formula, space group, system, functional, E(ε) − E(0) [meV atom⁻¹], uniaxial normal stress (compression negative) [GPa]
wolframite-type ZnWO4, -, +2% uniaxial strain parallel to [001], r²SCAN, 2.749, 4.149
lead oxide PbO2, Pnma, +2% uniaxial strain parallel to [010], r²SCAN, 1.799, 2.270